With r²SCAN+rVV10 shifted to the HSE06 gap, we obtain for orthorhombic Cs$_2$InP (Amm2) a computed E$_{onset}$ − E$_g$ of 0.02 eV, a direct absorption onset at α = 10 μm⁻¹ of 1.55 eV, a linear absorption coefficient (direct transitions, 589 nm) of 12 per μm and a limiting efficiency of a 0.5-micrometre-thick solar cell based on the direct absorption spectrum of 23.6 %.
With r²SCAN+U, we obtain for cubic Ba$_2$CoNpO$_6$ (Fm$\bar{3}$m) a magnitude of the Co spin magnetic moment with spin-orbit coupling of 2.57 μ_B, a magnitude of the Np spin magnetic moment with spin-orbit coupling of 1.07 μ_B and a total spin mag. moment incl. SO coupling of 3.94 μB per formula unit.
Calculations on trigonal CoO$_6$RuTi (P$\bar{3}$1c) with r²SCAN+U yield a ρλ along the worst axis of 65.8 ×10⁻¹⁶ Ω m² and a spin polarisation of the current of -100 %.
With r²SCAN+U, we obtain for monoclinic Co$_3$LaO$_6$ (C2/m) an electron effective mass m* of 1.50 mₑ.
Calculations on trigonal Cd$_2$Cu$_2$P$_4$Sr$_3$ (P$\bar{3}$m1) with DFT (r2SCAN) yield an energy separation ΔE to the next valence band of 0.00 eV.
Calculations on tetragonal Cr$_3$NSn (P$\bar{4}$m2) with DFT (r2SCAN) yield a magnitude of the Cr spin magnetic moment with spin-orbit coupling of 2.65 μ_B.
With DFT (r2SCAN), we obtain for monoclinic Hf$_3$Si$_4$Zr$_2$ (P2$_1$/c) a plasma energy of 3.02 eV, a root-mean-square Fermi velocity of 3.61 ×10⁵ m/s, a resistivity–mean free path product (ρλ) of 20.3 ×10⁻¹⁶ Ω m², a minimum plasma energy ħω_p of 2.60 eV, a maximum plasma frequency of 3.56 eV and a product of resistivity and electron mean free path along the most favourable axis of 14.7 ×10⁻¹⁶ Ω m².
With r²SCAN+U, we obtain for Sr3Ti2VO9 (C2/m) an energy offset ΔE to the next same-spin valence band of 0.94 eV.
Calculations on orthorhombic Ni$_4$Sn$_3$Y$_2$ (Cmce) with DFT (r2SCAN) yield a computed electronic band gap E$_g$ with SOC included of 0.00 eV.
With r²SCAN+U, we obtain for orthorhombic FeLa$_3$O$_7$ (Cmcm) a net magnetization of 0.24 T and a P(E$_F$) of 6 %.
Calculations on CdSnSbAs (Cc) with r²SCAN+rVV10 yield a shear modulus of 22.4 GPa, a Young's modulus of 58.7 GPa, a Poisson ratio of 0.31, a mass per unit volume of 5.72 g/cm3, a bulk modulus under hydrostatic loading of 50.6 GPa and an elastic anisotropy (universal index) of 0.73.
With DFT (r2SCAN), we obtain for tetragonal AgMg$_3$Pt$_2$ (P4/mmm) an ε$_1$ at 633 nm of -15 and an absorptive part ε$_2$ of the complex permittivity for 633 nm light of 11.